* orthorhombic NiPt5GeSi2 (Amm2, no. 38), (010) surface, 5.8 Å thick film: HISS DOS within ~0.2 eV of EF 0.299 states/eV per atom